## HfTi3O8 (Immm)
DFT (PBEsol) results
mixing energy relative to TiO₂ and HfO₂ in the P42/mnm structure: 18.58 meV/atom